compound; space group; theory; exfoliation energy by the RPA [meV/Å²]
Ge2SeS; P21/m; the RPA on parting layers (on PBEsol's orbitals, with optB86b-vdW's spacing and relaxation); 29.9
WONH; P3m1, No. 156; the RPA on parting layers (on PBEsol's orbitals, with r²SCAN+rVV10's spacing and relaxation); 68.1
LiSnN; P6_3mc, No. 186; the RPA on parting layers (on PBEsol's orbitals, with r²SCAN+rVV10's spacing and relaxation); 60.5
ZnMoTeO6; P21212; the RPA on parting layers (on PBEsol's orbitals, with r²SCAN+D4's spacing and relaxation); 24.2
RbCu(OH)4; C2/m; the RPA on parting layers (on PBEsol's orbitals, with r²SCAN+rVV10's spacing and relaxation); 26.0
monoclinic LaBiOS2; -; the RPA on parting layers (on PBEsol's orbitals, with r²SCAN+D4's spacing and relaxation); 32.3
MoO3-II; P2_1/m, No. 11; the RPA on parting layers (on PBEsol's orbitals, with r²SCAN+rVV10's spacing and relaxation); 20.7
CuC2NH2Br; P-1, No. 2; the RPA on parting layers (on PBEsol's orbitals, with r²SCAN+D4's spacing and relaxation); 14.9
CuGa2O3(OH); P2_1/m, No. 11; the RPA on parting layers (on PBEsol's orbitals, with r²SCAN+D4's spacing and relaxation); 73.2
SnF4; I4/mmm, No. 139; the RPA on parting layers (on PBEsol's orbitals, with r²SCAN+rVV10's spacing and relaxation); 21.0
LiSbS2; Pnma, No. 62; the RPA on parting layers (on PBEsol's orbitals, with r²SCAN's spacing and relaxation); 45.8
Ag2SnCl6; R-3, No. 148; the RPA on parting layers (on PBEsol's orbitals, with r²SCAN+rVV10's spacing and relaxation); 11.3
Zn(NH2)F; Pmm2, No. 25; the RPA on parting layers (on PBEsol's orbitals, with r²SCAN+rVV10's spacing and relaxation); 36.0